First-principles data

LAK on r2SCAN geometries gives InGaZnO$_4$ (R3m) doped with niobium to 7.7×10²⁰ atoms/cm³ (6.25% of the indium sites) (Ga and Zn separated into different layers, periodic neutral dopants, undoped r2SCAN lattice parameters, site sym. 3m, w/o SOC) (remark: not checked against measurements; another form is close in energy, and other methods may prefer it) a band center of the lowest minority-spin Nb d-derived CB state above the valence-band maximum of 3.77 eV, a bottom of the lowest-lying minority-spin niobium d band in the conduction band above the valence-band edge of 3.72 eV, a minority-spin lowest Nb d band top in the conduction band, referenced to the valence band maximum of 3.84 eV, a filling of the lowest minority-spin niobium d level in the conduction band of 0.0 % and a fraction on Nb of the lowest Nb d level in the minority-spin conduction band of 71 %.